First-principles data

1. bare (10-10) face of AlN, C atom (in C3H9Si; bonded to 3 H and Si; one of 2 alike) of reacted SiMe4 (split into C3H9Si (on Al and N) and CH3 (on Al)), θ = 1.08 nm⁻²: r2SCAN on r2SCAN+rVV10 geometries (remark: other products may be lower) ground-state Bader charge of C -0.74 e, Bader charge of C with the core hole (hole charge included) -1.43 e, Bader electrons gained by the adsorbate upon core-hole creation (overestimates the charge transfer) 0.14
2. gas-phase dissociation Mo(allyl)(CO) → Mo(allyl) + CO: r2SCAN-D4//ωB97X-D3(BJ) (remark: not checked against measurements; a ground state's spin is unsure) bond dissociation energy at 0 K 1.85 eV
3. β-silicon nitride (P63/m, #176), C(Si), off-centre C configuration, q = -2, n_def = 1 × 10^20 cm^-3, phonon–electron scattering omitted: r2SCAN + T-matrix and Boltzmann transport (remark: this method missed its lab check on dopants that give free carriers; the defect's scattering is probably a little low; this method makes the pure crystal's conductivity far too high) κL (⊥ c, 300 K) 90.4 W m⁻¹ K⁻¹, phonon thermal conductivity parallel to the c-axis at T = 300 K 161 W m⁻¹ K⁻¹
4. (100)-oriented 180° domain boundary in polar orthorhombic ZrO2, space group Pca2_1, with the tetragonal pattern reversed and the polar layers in register, strained across the polar axis by 0% along a and +1.5% along b: HSE06 on r2SCAN+rVV10 geometries (remark: not checked against measurements) γDW 325.5 mJ/m², domain-wall propagation barrier for one step of the whole wall, O crossing the cation plane 20.1 mJ/m²
5. the gas-phase reaction [B(SMe)3]2 → 2 B(SMe)3: CCSD(T)//PBE0-D3(BJ) (remark: not checked against measurements; the dimer is a loose pair) ΔH_diss at 298 K 33.1 kJ/mol
6. tetragonal rutile tin dioxide, Pd(Sn), charge 0, atom: Sn with 6 O at 2.05 to 2.07 Å, 3.2 Å from the defect: r2SCAN meta-GGA ground-state Bader charge of Sn 2.57 e, Sn Bader charge variation ΔQ with respect to the perfect lattice -0.01 e
7. neon–gallium neutral-atom pair in isolation, lowest electronic state found, unrestricted calculation: scalar-relativistic CCSD(T) (remark: unlike r2SCAN's) net unpaired electron count at an internuclear distance of 0.25 Å 1
8. the gas-phase oxidative addition RhCp + CH3OH → RhH(CH3O)Cp: ωB97M-V//ωB97X-D3(BJ) Eckart tunneling correction factor for the highest transition state on the singlet pathway at 100 °C 2.8, Eckart tunneling correction factor for the highest transition state on the singlet pathway at 200 °C 1.9, Eckart tunneling correction factor for the highest transition state on the singlet pathway at 300 °C 1.6, Eckart tunneling correction factor for the highest transition state on the singlet pathway at 400 °C 1.4
9. bare Cu(111), C atom (bonded to 3 H and Al; one of 2 alike) of intact adsorbed AlMe3, coverage 1.14 per nm²: r2SCAN ΔSCF on r2SCAN+rVV10 geometries (remark: its lab check passed, but had no case like this) C 1s BE (vs. EF, one-point calibration to experiment) 282.86 eV
10. a-InGaZnO (In:Ga:Zn = 1:3:2), Zn atom (bonded to 4 O at 1.92 to 2.08 Å), melt-quench model no. 2, without defects: r2SCAN with semicore states (remark: such values missed their lab check; a learned potential made the glass) zinc-67 quadrupolar coupling C_Q 23.6 MHz
11. amorphous SiOC (9 at.% C, no H, modeled as Si42C10O64), one CO2 molecule, bottleneck in one amorphous cell, ringed by 6 Si, 2 C and 4 O atoms, centred 1.61 Å from the closest atom of the unperturbed matrix, shortest contact d(O–O) = 2.32 Å: transition-state theory on r2SCAN+rVV10 (remark: not checked against measurements; the glass is a bond-switching model; may hold only below about 10^3 Pa; for the intact gas, which may also react with the glass; uncertain by an order of magnitude or more; a real film may be far more permeable) common logarithm of that cell's permeation coefficient in mol/(m s Pa) for a dilute gas at 25 °C -66.9
12. cobalt disilicide (Fm-3m, #225), free-standing (100) nanofilm (thickness 1.24 nm), atomic layers: 9, termination: Si on both faces: PBEsol on rescaled r2SCAN geometries (remark: this method missed its lab check on elements' work functions) work function Φ 4.82 eV